Calculations on BaLaNb$_{2}$O$_{3}$N$_{3}$ (Pmc2$_{1}$, no. 26) with r2SCANh yield a computed energy band gap of 2.5 eV.

With r2SCAN+rVV10, we obtain for Ge$_{2}$SeS (R3m, no. 160) a modulus of rigidity (G) of 22 GPa and an elastic modulus (E) of 55 GPa.

With r2SCAN+rVV10, we obtain for Si$_{3}$As$_{4}$O$_{12}$ (P1, no. 1) a modulus of rigidity (G) of 23.7 GPa and an elastic modulus (E) of 56.7 GPa.

Calculations on Mg$_{3}$WON$_{3}$ (Pm$\bar{3}$m, no. 221) with r2SCAN, from the optical spectrum yield an intraband plasma energy ħω_p of 5.07 eV.

Calculations on Cd4Se3S (Pmn21) (temperature: 300) with r2SCAN yield a c-axis phonon thermal conductivity κ$_{ph}$ at T = 300 K (Boltzmann transport equation, r²SCAN meta-GGA) of 6.58 W/m-K.

With Boltzmann equation in r2SCAN+rVV10, we obtain for zinc-blende CdSe (F-43m) (temperature: 300) an average lattice thermal conductivity at 300 K (r2SCAN+rVV10) of 7 W/m-K, a lattice thermal conductivity along the least conductive direction at 300 K (BTE, r2SCAN) of 7.03 W/m-K, a highest-to-lowest directional ratio of lattice thermal conductivity κ$_{l}$ at 300 K obtained by solving the BTE with r2SCAN force constants of 1.00, a r2SCAN BTE mode-averaged phonon linewidth normalized by frequency at 300 K of 2.58 % and a r2SCAN BTE coherent share of κ$_{lat}$ at 300 K of 1.76 %. In the lab, CdSe (wurtzite, P63mc) shows a thermal conductivity of 6.2 W/(m K) (single crystal).

With r2SCANh, we obtain for Ca2CdZnTi4O12 (Pmmn, #59) a computed fundamental gap including spin–orbit effects of 3.53 eV, a mass density of 4.97 g/cc and a signed distance to the hull of all other phases (positive above) of 27 meV/atom.

Calculations on the La$_{2}$RhIrO$_{6}$(11$\bar{1}$) surface (C2/m, no. 12) with r2SCAN yield a surface energy of 1.4 J/m².